compound; case; method; remark; result
amorphous Zn0.46Sn0.23Ge0.17W0.14O1.68; -; r²SCAN+rVV10; a learned potential made the glass; "harmonic lattice specific heat CV at 100 K 0.188 J g⁻¹ K⁻¹; harmonic lattice specific heat CV at 150 K 0.270 J g⁻¹ K⁻¹; harmonic lattice specific heat CV at 200 K 0.331 J g⁻¹ K⁻¹; harmonic lattice specific heat CV at 250 K 0.377 J g⁻¹ K⁻¹; harmonic lattice specific heat CV at room temperature 0.412 J g⁻¹ K⁻¹; harmonic lattice specific heat CV at 400 K 0.458 J g⁻¹ K⁻¹"
amorphous Nb9Ni59Ti25Zr7; -; DFT-r2SCAN; "a learned potential made the glass; this method failed its lab check"; "combined electronic and vibrational thermal conductivity at 100 K 1.88 W/m·K; combined electronic and vibrational thermal conductivity at 150 K 2.66 W/m·K; combined electronic and vibrational thermal conductivity at 200 K 3.37 W/m·K; combined electronic and vibrational thermal conductivity at 250 K 4.07 W/m·K; combined electronic and vibrational thermal conductivity at 400 K 6.14 W/m·K; combined electronic and vibrational thermal conductivity at 500 K 7.53 W/m·K"
amorphous Si0.64Y0.3Ti0.06OxNy (N/(N+O) = 0.4); -; a learned potential; -; "volumetric mass density 3.623 g/cm^3; number density of atoms 78.153 atoms/nm³; mean coordination of the cations 4.822"
amorphous Ti0.3333O0.6667; Ru_Ti; DFT-HSE06; "this method missed its lab check; a learned potential made the glass"; "standard deviation over sites of the vertical charge transition level above the VBM, charge -1 to -2 0.14 eV; standard deviation over sites of the vertical charge transition level above the VBM, charge -2 to -1 0.29 eV"
amorphous Sb27Se73; -; r²SCAN+rVV10; a learned potential made the glass; density d 4.95 g/cm^3
amorphous Al0.73Si0.16Zr0.11O1.635; -; r²SCAN+rVV10; a learned potential made the glass; density d 3.27 g/cm^3
amorphous Si0.62B0.31Al0.07O1.81; -; r²SCAN+rVV10; a learned potential made the glass; "volumetric mass density 2.172 g/cm^3; modulus of elasticity 55.088 GPa; average cation coordination 3.693; mean bond distance 1.562 Å; E_form -2.847 eV/atom"
amorphous Si0.3636N0.1818O0.4545; V_N, average over sites; DFT-HSE06; "this method missed its lab check in oxides; a learned potential made the glass; HSE06 spreads holes too much in silica"; "+2 → +1 charge transition level above the valence band top, atoms fixed in the relaxed structure of charge state +2 3.04 eV; vertical charge transition level below the CBM, charge +2 to +1 2.54 eV; 0 → +1 charge transition level above the valence band top, atoms fixed in the relaxed structure of charge state 0 0.57 eV; vertical charge transition level below the CBM, charge 0 to +1 4.85 eV; 0 → -1 charge transition level above the valence band top, atoms fixed in the relaxed structure of charge state 0 5.16 eV; vertical charge transition level below the CBM, charge 0 to -1 0.26 eV"
amorphous Al36Zr33Hf31 oxide; -; r²SCAN+rVV10; a learned potential made the glass; "volumetric mass density 6.206 g/cm^3; modulus of elasticity 143.778 GPa; average cation coordination 5.858; mean bond distance 2.035 Å; E_form -3.532 eV/atom"
amorphous Ge33S31Se7Te29; -; r²SCAN+rVV10; a learned potential made the glass; "volumetric mass density 4.154 g/cm^3; modulus of elasticity 20.141 GPa; mean coordination number 2.670; mean bond distance 2.430 Å; E_form -0.126 eV/atom"
amorphous Si0.51B0.31Al0.18O1.755; -; r²SCAN+rVV10; "a learned potential made the glass; this method failed its lab check; its conductivities tend to be low"; "100 K thermal conductivity by the Allen-Feldman (AF) method 0.383 W/m·K; 150 K thermal conductivity by the Allen-Feldman (AF) method 0.527 W/m·K; 200 K thermal conductivity by the Allen-Feldman (AF) method 0.630 W/m·K; 250 K thermal conductivity by the Allen-Feldman (AF) method 0.706 W/m·K; 400 K thermal conductivity by the Allen-Feldman (AF) method 0.846 W/m·K; 500 K thermal conductivity by the Allen-Feldman (AF) method 0.898 W/m·K"
amorphous Si0.92B0.08OxNy (N/(N+O) = 0.92); -; r²SCAN+rVV10; a learned potential made the glass; "harmonic lattice specific heat CV at 100 K 0.157 J g⁻¹ K⁻¹; harmonic lattice specific heat CV at 150 K 0.307 J g⁻¹ K⁻¹; harmonic lattice specific heat CV at 200 K 0.451 J g⁻¹ K⁻¹; harmonic lattice specific heat CV at 250 K 0.579 J g⁻¹ K⁻¹; harmonic lattice specific heat CV at room temperature 0.690 J g⁻¹ K⁻¹; harmonic lattice specific heat CV at 400 K 0.857 J g⁻¹ K⁻¹"
amorphous Si94Al6 oxide; -; r²SCAN+rVV10; "a learned potential made the glass; the cells have voids"; density d 2.23 g/cm^3
amorphous Ti0.85Hf0.15O2; -; r²SCAN+rVV10; "a learned potential made the glass; this method failed its lab check; its conductivities tend to be low"; "100 K thermal conductivity by the Allen-Feldman (AF) method 0.473 W/m·K; 150 K thermal conductivity by the Allen-Feldman (AF) method 0.703 W/m·K; 200 K thermal conductivity by the Allen-Feldman (AF) method 0.874 W/m·K; 250 K thermal conductivity by the Allen-Feldman (AF) method 0.997 W/m·K; 400 K thermal conductivity by the Allen-Feldman (AF) method 1.20 W/m·K; 500 K thermal conductivity by the Allen-Feldman (AF) method 1.26 W/m·K"
amorphous Ti0.75Ge0.15Pb0.1O1.9; -; r²SCAN with HSE06's shift; a learned potential made the glass; "calculated Tauc gap 3.856 eV; refractive index at a wavelength of 633 nm 2.312"
amorphous Al0.53Hf0.47Ox; -; r²SCAN+rVV10; "a learned potential made the glass; this method failed its lab check; its conductivities tend to be low"; "kAF (T = 300 K) 0.913 W/m·K; thermal diffusivity (300 K) 0.361 mm²/s"
amorphous Al32Hf31Si26Sc11 oxide; -; r²SCAN+rVV10; a learned potential made the glass; "Cahill-Watson-Pohl minimum thermal conductivity at room temperature 1.0 W/m·K; glass-limit thermal conductivity from Cahill's formula for T ≫ ΘD 1.2 W/m·K; longitudinal speed of sound 5.50 km s⁻¹; S-wave velocity 2.98 km s⁻¹"
amorphous Si75Al25 oxide; -; DFT-r2SCAN; a learned potential made the glass; DC dielectric constant 4.448
amorphous Zn0.57In0.24Hf0.14Al0.05O1.285; -; r²SCAN+rVV10; a learned potential made the glass; "volumetric mass density 6.398 g/cm^3; modulus of elasticity 103.146 GPa; average cation coordination 4.743; mean bond distance 2.037 Å; E_form -2.081 eV/atom"
amorphous Ge35S65; -; r²SCAN+rVV10; a learned potential made the glass; "volumetric mass density 2.768 g/cm^3; modulus of elasticity 18.637 GPa; mean coordination number 2.667; mean bond distance 2.239 Å; E_form -0.278 eV/atom"
amorphous Ge35Ga10Si8Te47; -; DFT-HSE06; a learned potential made the glass; calculated electronic band gap ignoring tail states 1.408 eV
amorphous Si0.58H0.42 (ρ = 1.881 g/cm³); -; r²SCAN+rVV10; a learned potential made the glass; "electronic dielectric constant 8.57; relative permittivity εr (static) 10.2"
amorphous Ta0.94Hf0.06O2.47; -; r²SCAN+rVV10; a learned potential made the glass; density d 7.55 g/cm^3
amorphous Sb43Ag7Se50; -; r²SCAN+rVV10; a learned potential made the glass; "electronic dielectric constant 13.5; relative permittivity εr (static) 32.5"